Simulation summary

Formula  Space group  Functional  Remark  Result
GdSnO  P4/nmm, #129  r²SCAN  metallic, and in good metals electrons carry most of the heat  electronic thermal conductivity by Wiedemann Franz at 300 K (PBEsol) 28 W/(m K); bulk over shear modulus 2.19; longitudinal sound speed 3.97 km/s; transverse sound speed 2.11 km/s; mean sound speed 2.36 km/s; Debye temperature 255 K; minimum lattice thermal conductivity 0.60 W/(m K)
VMo$_2$C$_2$  R$\bar{3}$m, #166  r²SCAN  metallic, and in good metals electrons carry most of the heat  electronic thermal conductivity by Wiedemann Franz at 300 K 25 W/(m K); bulk over shear modulus 2.31; longitudinal sound speed 7.58 km/s; transverse sound speed 3.97 km/s; mean sound speed 4.44 km/s; Debye temperature 594 K; minimum lattice thermal conductivity 1.7 W/(m K)
ScNi$_4$Ga  F$\bar{4}$3m, #216  r²SCAN  metallic, and in good metals electrons carry most of the heat  electronic thermal conductivity by Wiedemann Franz at 300 K 18 W/(m K); bulk over shear modulus 2.77; longitudinal sound speed 5.74 km/s; transverse sound speed 2.83 km/s; mean sound speed 3.18 km/s; Debye temperature 407 K; minimum lattice thermal conductivity 1.2 W/(m K)
MgTi$_3$C  Pm$\bar{3}$m, #221  r²SCAN  metallic, and in good metals electrons carry most of the heat  electronic thermal conductivity by Wiedemann Franz at 300 K 22 W/(m K); bulk over shear modulus 1.32; longitudinal sound speed 8.49 km/s; transverse sound speed 5.21 km/s; mean sound speed 5.75 km/s; Debye temperature 690 K; minimum lattice thermal conductivity 1.7 W/(m K)
ZrNb$_2$Si$_2$  P4/mbm, #127  r²SCAN  metallic, and in good metals electrons carry most of the heat  electronic thermal conductivity by Wiedemann Franz at 300 K 28 W/(m K); bulk over shear modulus 1.48; longitudinal sound speed 7.18 km/s; transverse sound speed 4.28 km/s; mean sound speed 4.74 km/s; Debye temperature 552 K; minimum lattice thermal conductivity 1.3 W/(m K)
VB$_3$  C2/m, #12  r²SCAN  metallic, and in good metals electrons carry most of the heat  electronic thermal conductivity by Wiedemann Franz at 300 K 51 W/(m K); bulk over shear modulus 1.09; longitudinal sound speed 11.7 km/s; transverse sound speed 7.50 km/s; mean sound speed 8.24 km/s; Debye temperature 1241 K; minimum lattice thermal conductivity 3.8 W/(m K)
Y$_3$ZrRh$_4$  P4/mmm, #123  r²SCAN  metallic, and in good metals electrons carry most of the heat  electronic thermal conductivity by Wiedemann Franz at 300 K 48 W/(m K); bulk over shear modulus 3.44; longitudinal sound speed 4.65 km/s; transverse sound speed 2.13 km/s; mean sound speed 2.40 km/s; Debye temperature 266 K; minimum lattice thermal conductivity 0.69 W/(m K)
VNi2Zn  P4/mmm  r²SCAN  metallic, and in good metals electrons carry most of the heat  electronic thermal conductivity by Wiedemann Franz at 300 K 57 W/(m K); bulk over shear modulus 2.22; longitudinal sound speed 6.10 km/s; transverse sound speed 3.24 km/s; mean sound speed 3.62 km/s; Debye temperature 476 K; minimum lattice thermal conductivity 1.4 W/(m K)